{"formula": "MoRuSi2", "sg": "Pmm2", "xc": "PET-OMat-S (machine-learned potential)", "energy of mixing from RuSi and MoSi in the P-6m2 structure [meV/atom]": -31.83}